Computed values

Compound  Space group  System  Theory  Remark  Electron work function [eV]
Mo₄W₂Nb  #69  (110) slab, slab thickness = 3.9 Å  DFT (LDA)  -  4.09
ordered InP₀.₂₅As₀.₇₅  #166  (112̄0) slab, slab thickness = 4.0 Å  DFT-PBEsol  -  4.67
MnFe2Ni3  C2/m  (100) surface, 11.1 Å film  SOGGA  -  4.19
Al₂ZnW  #119  (100) slab, slab thickness = 3.7 Å  DFT (LDA)  -  4.25
Fe₂Y₅  #15  (100) slab, slab thickness = 7.7 Å  DFT (r2SCAN)  -  2.59
Y2ZrN3  P-3m1  (10-10) surface, 11.6 Å film  DFT (LDA)  -  3.57
In₆La₅Sr  #71  (100) slab, slab thickness = 8.3 Å  N12  -  2.99
ordered Ti₂Ge₀.₅Si₀.₅  #124  (101) slab, slab thickness = 9.6 Å  DFT-PBEsol  -  3.72
Ga₂Sc₆N  #225  (111) slab, slab thickness = 10.0 Å  SOGGA  doubtful: the smearing may have much effect on the result  3.76
CuLuAs₂  #129  (100) slab, slab thickness = 5.7 Å  vdW-DF  doubtful  4.46
Ti3Mo2Zn  -  (101) film, about 9 Å thick ({310} on the underlying cubic axes), with Nb for the outermost Ti  DFT-PBEsol  -  3.68
YScSb  P4/nmm  (100) surface, 8.6 Å film  HSE03  -  3.51
D019 InNi₃  -  (101̄0) slab, slab thickness = 13.7 Å  DFT (r2SCAN)  doubtful  4.43
Ru₄VHf₅  #123  (110) slab, slab thickness = 9.1 Å  HISS  doubtful  4.32
wolframite-type WFeO₄  -  (001) slab, slab thickness = 7.4 Å  DFT-PBEsol  -  5.80
Mo₅Nb₂Ta  #139  (100) slab, slab thickness = 4.5 Å  DFT (r2SCAN)  -  4.45
IrRu  #141  (110) slab, slab thickness = 8.1 Å  MS-PBEl  -  4.36
Al₃AgTi₂  #65  (010) slab, slab thickness = 6.2 Å  DFT (r2SCAN)  -  4.26
Ir₄TiSc₃  #123  (110) slab, slab thickness = 8.7 Å  r2SCAN+SOC  -  4.26
CrSc₂C₂  #12  (001) slab, slab thickness = 5.5 Å  DFT-PBEsol  -  3.11
Hf4O  -  (010) film, about 14 Å thick, with Sn for the outermost Hf  DFT (r2SCAN)  -  4.37
MgAg2Cu  I-4m2  (100) surface, 5.9 Å film  DFT-PBEsol  -  4.13
CuP4  -  (010) film, about 7 Å thick  DFT (LDA)  -  5.29
SrCu2Sn  R-3m  (11-20) surface, 6.7 Å film  DFT-PBEsol  -  3.96
ordered Mg₀.₈Zn₀.₂In  #123  (110) slab, slab thickness = 6.7 Å  DFT-PBEsol  -  3.94
CoPTe  P21/c  (110) surface, 12.2 Å film  DFT-PBEsol  -  4.57
CuInSn  R-3m  (11-20) surface, 6.7 Å film  hybrid DFT (HSE06)  -  4.25
ordered Zr₀.₅Ti₀.₅Pd  #123  (110) slab, slab thickness = 10.8 Å  DFT-PBEsol  -  3.92
Pd4CuSn  C2/m  (100) surface, 9.0 Å film  hybrid DFT (HSE06)  -  4.75
TiCo2Al  -  (100) film, about 9 Å thick (on the ordered crystal's own axes)  MS0  doubtful: the cells may be in different spin or electronic states, so their differences needn't come from the stated change  4.41
PtRuHfSi₂  #119  (100) slab, slab thickness = 5.9 Å  DFT (LDA)  -  4.95
Cu₅AuPt₆  #71  (010) slab, slab thickness = 10.9 Å  DFT (r2SCAN)  -  5.35